We ran r2SCAN+rVV10 on a surface Cl atom (bonded to Ga of the adsorbate; 2.6 Å above the adsorbate-free surface's top heavy atom) beside reacted GaMe3 (split into C2H6ClGa (with Cl from the slab, with no bond to the surface) and CH3 (on Si)) on Si(100)-(2×1) with the dangling bond of every dimer atom saturated by one Cl (surface coverage 0.85 nm⁻²) (remark: other products may be lower) and found that its Cl–Ga bond length to the adsorbate is 2.18 Å.